First-principles data

compound; space group; functional; Debye temperature from elastic wave velocities [K]
MgHgZn2Te4; I-42m; HSE06 hybrid DFT; 189.4